Crystal & System & Method & Remark & Result \\
\hline
hydroxylated wurtzite ZnO(0001), with 5.6 bridging OH per nm² & In atom (bonded to 2 O of the surface) of the adsorbed product of the step O-H* + InCp → O-In* + CpH, coverage 0.92 per nm² & PBEsol ΔSCF on r2SCAN+rVV10 geometries & its lab check passed, but had no case like this; the slab has an unscreened polarization field; the slab's own field lowers the top's lines by roughly 0.2 eV against the substrate's; its calibration, in a metal, may not carry over; the product may have lower forms & core-level In 3d5/2 binding energy (from the vacuum level of the adsorbate-free surface, calibrated to one measured line) 447.78 eV \\
bare (110) face of In0.5Ga0.5As & surface In atom (bonded to 2 As, and to 2 O of the adsorbate; 0.7 Å below the adsorbate-free surface's top heavy atom) beside intact adsorbed RuO4, coverage 0.69 per nm² & PBEsol ΔSCF on r2SCAN+rVV10 geometries & its lab check passed, but had no case like this; the alloy is an ordered stand-in; its calibration, in a metal, may not carry over; a bond of the surface opens & core-level In 3d5/2 binding energy (from the vacuum level of the adsorbate-free surface, calibrated to one measured line) 449.30 eV \\
α-quartz-type SiO2(10-10) with a vicinal silanol density of 7.6 per nm² & In atom (in C2H6In; bonded to 2 C, and to 2 O of the surface) of the adsorbed product of the step O-H* + InMe3 → O-InMe2* + CH4, coverage 0.76 per nm² & r2SCAN ΔSCF on r2SCAN+rVV10 geometries & its lab check passed, but had no case like this; its calibration, in a metal, may not carry over; the product may have lower forms & core-level In 3d5/2 binding energy (from the vacuum level of the adsorbate-free surface, calibrated to one measured line) 450.61 eV \\
clean W(110) & In atom (in C2H6In; bonded to 2 C, and to 4 W of the surface) of the adsorbed product of the step InMe3 → InMe2* + Me*, coverage 0.88 per nm² & RPBE ΔSCF on r2SCAN+rVV10 geometries & its lab check passed, but had no case like this; its calibration, in a metal, may not carry over; the product may have lower forms & core-level In 3d5/2 binding energy (from the Fermi level, calibrated to one measured line) 443.48 eV \\
β-Si3N4(0001) slab terminated by 6.0 OH and 6.0 NH per square nanometer of surface & In atom (bonded to 3 C, and to O of the surface) of intact adsorbed InMe3, coverage 0.67 per nm² & HSE06 ΔSCF on r2SCAN+rVV10 geometries & its lab check passed, but had no case like this; the surface is metastable, as it has a lower form; its calibration, in a metal, may not carry over & core-level In 3d5/2 binding energy (from the vacuum level of the adsorbate-free surface, calibrated to one measured line) 449.51 eV \\
bare Pt(111) & In atom (in C2H6In; bonded to 2 C, and to 3 Pt of the surface) of the adsorbed product of the step InMe3 → InMe2* + Me*, coverage 0.94 per nm² & r2SCAN ΔSCF on r2SCAN+rVV10 geometries & its lab check passed, but had no case like this; the program warned about the relaxation's electronic state; its calibration, in a metal, may not carry over; the product may have lower forms & core-level In 3d5/2 binding energy (from the Fermi level, calibrated to one measured line) 443.32 eV \\
NH/TiN(111) (1 ML, bulk-continuation N sites) & In atom (in C2H6In; bonded to 2 C, and to 2 N of the surface) of the adsorbed product of the step N-H* + InMe3 → N-InMe2* + CH4, coverage 1.08 per nm² & RPBE ΔSCF on r2SCAN+rVV10 geometries & its lab check passed, but had no case like this; an idealized termination; its calibration, in a metal, may not carry over; the product may have lower forms; the hole is probably overscreened in this small cell & core-level In 3d5/2 binding energy (from the Fermi level, calibrated to one measured line) 444.63 eV \\